According to PBE0, La2AlGaO6 in R-3 (remark: doubtful: it includes the strain energy of another functional's geometry) has an energy of mixing from LaGaO3 and LaAlO3 in the R-3c structure of 3.568 meV/atom.